α-quartz SiO2 (space group P3221), vacancy of O next to a vacancy of O, net spin 0 μB at charge +2 and 1 μB at charge +1 by DD-r2SCAN (remark: one charge is never the lowest (negative U); an unsure charge correction; such values missed their lab check) → photon energy of vertical emission on electron capture at charge +2, if radiative 3.54 eV, vertical optical transition energy for electron ionization at q = +1 7.09 eV, Eem for hole capture at q = +1 (vertical, if radiative) 3.49 eV, vertical optical transition energy for hole ionization at q = +2 7.04 eV
β-silicon nitride (space group P63/m, no. 176), vacancy–C defect pair (VN–CN), N sites with 3 Si ligands, mean bond length 1.73 Å, and 3 Si ligands, mean bond length 1.74 Å, net spin moment 0 μB when the charge is 0 and 1 μB when it is -1 by hybrid DFT (HSE06) (remark: such energies were too low in their lab check) → photon energy of vertical emission on electron capture at charge 0, if radiative 0.67 eV, vertical optical transition energy for electron ionization at q = -1 3.40 eV, Eem for hole capture at q = -1 (vertical, if radiative) 2.37 eV, vertical optical transition energy for hole ionization at q = 0 5.10 eV
anatase (titania), N atom occupying an O lattice site (NO), total magnetization (μB): 0 for q = +7, 1 for q = +6 by HISS (remark: it has rearranged away from the named sites; the same atoms are lower as another defect; one charge is never the lowest (negative U); an unsure charge correction; the host also self-traps holes; such values missed their lab check) → Eem for hole capture at q = +6 (vertical, if radiative) 0.19 eV, vertical optical transition energy for hole ionization at q = +7 4.11 eV
bixbyite indium sesquioxide (space group Ia-3, no. 206), C atom occupying an O lattice site (CO), total magnetization (μB): 1 for q = +3, 0 for q = +2 by hybrid DFT (HSE06) (remark: it has rearranged away from the named sites; a lower state was found; one charge is never the lowest (negative U); the host also self-traps holes; such energies were too low in their lab check) → Eem for hole capture at q = +2 (vertical, if radiative) 0.59 eV
cubic diamond (carbon), Be–vacancy pair (VC–BeC), total magnetization (μB): 1 for q = +1, 0 for q = 0 by hybrid DFT (HSE06) (remark: such energies were too low in their lab check) → photon energy of vertical emission on electron capture at charge +1, if radiative 5.07 eV, vertical optical transition energy for hole ionization at q = +1 0.23 eV
gallium(III) nitride, Li–Al defect pair (LiGa–AlGa), total magnetization (μB): 3 for q = +1, 2 for q = 0 by DD-r2SCAN (remark: the same atoms are lower as another defect; the spin is unsure; such values missed their lab check) → photon energy of vertical emission on electron capture at charge +1, if radiative 2.72 eV, vertical optical transition energy for hole ionization at q = +1 0.97 eV
A-type lanthanum(III) oxide, Co atom occupying a La lattice site (CoLa), total magnetization (μB): 2 for q = -2, 1 for q = -3 by hybrid DFT (HSE06) (remark: it has rearranged away from the named sites; a lower electronic state was found; the host also self-traps holes; such energies were too low in their lab check) → Eem for hole capture at q = -3 (vertical, if radiative) 3.84 eV
diamond cubic Si (space group Fd-3m), Au on Si's site next to Bi on Si's site, net spin 0 μB at charge 0 and 1 μB at charge -1 by HISS (remark: the spin is unsure; such values missed their lab check) → photon energy of vertical emission on electron capture at charge 0, if radiative 0.43 eV, vertical optical transition energy for electron ionization at q = -1 0.69 eV, Eem for hole capture at q = -1 (vertical, if radiative) 0.73 eV, vertical optical transition energy for hole ionization at q = 0 0.99 eV
m-hafnium dioxide, vacancy–Mg defect pair (VO–MgHf), 3-fold Hf-coordinated O site, mean distance 2.08 Å, total magnetic moment 1 μB for q = -1 and 0 μB for q = -2, metastable configuration for q = -2 by hybrid DFT (HSE06) (remark: the host also self-traps holes; such energies were too low in their lab check) → Eem for hole capture at q = -2 (vertical, if radiative) 4.04 eV
gallium(III) phosphide, interstitial H (H_i), total spin moment of 0 μB in the +1 charge state and 1 μB in the 0 charge state, with a metastable structure in the 0 charge state by HISS (remark: one charge is never the lowest (negative U); such values missed their lab check) → photon energy of vertical emission on electron capture at charge +1, if radiative 0.33 eV, vertical optical transition energy for electron ionization at q = 0 0.97 eV, Eem for hole capture at q = 0 (vertical, if radiative) 1.57 eV, vertical optical transition energy for hole ionization at q = +1 2.21 eV
monoclinic gallia, Sb atom occupying a Ga lattice site (SbGa), 6-fold O-coordinated Ga site, mean distance 2.00 Å, total magnetic moment 0 μB for q = +2 and 1 μB for q = +1 by hybrid DFT (HSE06) (remark: one charge is never the lowest (negative U); the host also self-traps holes; such energies were too low in their lab check) → Eem for hole capture at q = +1 (vertical, if radiative) 2.39 eV
wurtzite ZnO, technetium at the zinc position, total spin moment of 2 μB in the +3 charge state and 1 μB in the +2 charge state by DD-r2SCAN (remark: the spin is unsure; such values missed their lab check) → photon energy of vertical emission on electron capture at charge +3, if radiative 0.70 eV, vertical optical transition energy for electron ionization at q = +2 2.48 eV, Eem for hole capture at q = +2 (vertical, if radiative) 0.87 eV, vertical optical transition energy for hole ionization at q = +3 2.65 eV
rhombohedral perovskite lanthanum aluminum oxide, Ni atom occupying an Al lattice site (NiAl), total magnetization (μB): 1 for q = 0, 2 for q = -1 by DFT (r2SCAN) (remark: such energies were too low in their lab check) → photon energy of vertical emission on electron capture at charge 0, if radiative 1.99 eV, vertical optical transition energy for electron ionization at q = -1 4.09 eV, Eem for hole capture at q = -1 (vertical, if radiative) 0.29 eV, vertical optical transition energy for hole ionization at q = 0 2.40 eV
cubic scandium(III) oxide, N atom occupying an O lattice site (NO), total spin moment of 1 μB in the +4 charge state and 2 μB in the +3 charge state, with a metastable structure in the +3 charge state by DFT (r2SCAN) (remark: it has rearranged away from the named sites; one charge is never the lowest (negative U); a lower electronic state was found; such energies were too low in their lab check) → photon energy of vertical emission on electron capture at charge +4, if radiative 0.82 eV, vertical optical transition energy for electron ionization at q = +3 2.94 eV, Eem for hole capture at q = +3 (vertical, if radiative) 1.50 eV, vertical optical transition energy for hole ionization at q = +4 3.61 eV
monoclinic zirconium oxide, F atom occupying an O lattice site (FO), 3-fold Zr-coordinated O site, mean distance 2.09 Å, total magnetic moment 0 μB for q = +1 and 1 μB for q = 0 by hybrid DFT (HSE06) (remark: the host also self-traps holes; such energies were too low in their lab check) → Eem for hole capture at q = 0 (vertical, if radiative) 4.26 eV
corundum (aluminium oxide), Ta atom occupying an Al lattice site (TaAl), total magnetization (μB): 1 for q = +1, 2 for q = 0 by DFT (r2SCAN) (remark: such energies were too low in their lab check) → photon energy of vertical emission on electron capture at charge +1, if radiative 1.23 eV, vertical optical transition energy for electron ionization at q = 0 3.54 eV, Eem for hole capture at q = 0 (vertical, if radiative) 3.61 eV, vertical optical transition energy for hole ionization at q = +1 5.92 eV
magnesia, Rh atom occupying a Mg lattice site (RhMg), total magnetization (μB): 1 for q = +2, 0 for q = +1 by DD-r2SCAN (remark: such values missed their lab check) → photon energy of vertical emission on electron capture at charge +2, if radiative 5.93 eV, vertical optical transition energy for electron ionization at q = +1 8.17 eV, Eem for hole capture at q = +1 (vertical, if radiative) 0.45 eV, vertical optical transition energy for hole ionization at q = +2 2.69 eV
4H-SiC (space group P63mc), Al on C's site, on the quasi-cubic site of C, net spin 1 μB at charge +4 and 2 μB at charge +3 by DFT (r2SCAN) (remark: it has rearranged away from the named sites; the spin is unsure; a lower electronic state was found; one charge would lose its carrier to a band; such energies were too low in their lab check) → photon energy of vertical emission on electron capture at charge +4, if radiative 1.63 eV, vertical optical transition energy for hole ionization at q = +4 0.98 eV
aluminum nitride, vacancy–Hf defect pair (VN–HfAl), total magnetization (μB): 1 for q = -1, 0 for q = -2 by DD-r2SCAN (remark: such values missed their lab check) → photon energy of vertical emission on electron capture at charge -1, if radiative 0.52 eV, vertical optical transition energy for electron ionization at q = -2 1.86 eV, Eem for hole capture at q = -2 (vertical, if radiative) 4.79 eV, vertical optical transition energy for hole ionization at q = -1 6.13 eV
IGZO (space group P2/m, no. 10), vacancy–Mg defect pair (VIn–MgZn), with an ordered cation distribution, In sublattice site surrounded by 6 O at 2.19 Å on average, net spin moment 2 μB when the charge is -1 and 1 μB when it is -2 by hybrid DFT (HSE06) (remark: the same atoms are lower as another defect; such energies were too low in their lab check) → photon energy of vertical emission on electron capture at charge -1, if radiative 0.55 eV, vertical optical transition energy for hole ionization at q = -1 2.47 eV
rutile GeO2 (space group P42/mnm), N on O's site, net spin 1 μB at charge 0 and 0 μB at charge -1 by hybrid DFT (HSE06) (remark: such energies were too low in their lab check) → photon energy of vertical emission on electron capture at charge 0, if radiative 0.36 eV, vertical optical transition energy for electron ionization at q = -1 2.72 eV, Eem for hole capture at q = -1 (vertical, if radiative) 1.05 eV, vertical optical transition energy for hole ionization at q = 0 3.42 eV
BN (space group F-43m), vacancy of B, net spin 2 μB at charge -1 and 1 μB at charge -2 by hybrid DFT (HSE06) (remark: such energies were too low in their lab check) → photon energy of vertical emission on electron capture at charge -1, if radiative 2.42 eV, vertical optical transition energy for electron ionization at q = -2 3.39 eV, Eem for hole capture at q = -2 (vertical, if radiative) 2.40 eV, vertical optical transition energy for hole ionization at q = -1 3.37 eV
cubic BAs (space group F-43m), Ti on B's site, net spin 0 μB at charge +1 and 1 μB at charge 0, in a metastable form at charge 0 by hybrid DFT (HSE06) (remark: it has rearranged away from the named sites; such energies were too low in their lab check) → photon energy of vertical emission on electron capture at charge +1, if radiative 0.94 eV, vertical optical transition energy for electron ionization at q = 0 1.26 eV, Eem for hole capture at q = 0 (vertical, if radiative) 0.57 eV, vertical optical transition energy for hole ionization at q = +1 0.88 eV
indium(III) phosphide, Tc atom occupying an In lattice site (TcIn), total magnetization (μB): 1 for q = +1, 0 for q = 0 by hybrid DFT (HSE06) (remark: such energies were too low in their lab check) → photon energy of vertical emission on electron capture at charge +1, if radiative 0.85 eV, vertical optical transition energy for electron ionization at q = 0 1.05 eV, Eem for hole capture at q = 0 (vertical, if radiative) 0.30 eV, vertical optical transition energy for hole ionization at q = +1 0.50 eV